Calculated properties

Bi2BaSb [C2/m] by r2SCAN+rVV10 → 5s orbital population per Sb atom (occupied states) 1.8, Sb 5s-band center vs. E_F (occupied states) -8.91 eV, 5p orbital population per Sb atom (occupied states) 3.8, Sb 5p-band center vs. E_F (occupied states) -2.31 eV
WAm6O12 [R-3] by r²SCAN → 6d orbital population per Am atom (occupied states) 1.1, occupied Am 6d band center relative to the valence band maximum -4.89 eV, 5f orbital population per Am atom (occupied states) 6.3, occupied Am 5f band center relative to the valence band maximum -0.93 eV, 5d orbital population per W atom (occupied states) 3.1, occupied W 5d band center relative to the valence band maximum -6.62 eV
GaTiNi2 [P6_3/mmc] by r²SCAN → 3d orbital population per Ni atom (occupied states) 8.8, Ni 3d-band center vs. E_F (occupied states) -2.17 eV, 3d orbital population per Ti atom (occupied states) 2.8, Ti 3d-band center vs. E_F (occupied states) -1.98 eV, 4s orbital population per Ga atom (occupied states) 1.3, Ga 4s-band center vs. E_F (occupied states) -7.25 eV
Ti2BaP2O [P4/mmm] by r²SCAN → 2p orbital population per O atom (occupied states) 4.9, O 2p-band center vs. E_F (occupied states) -6.57 eV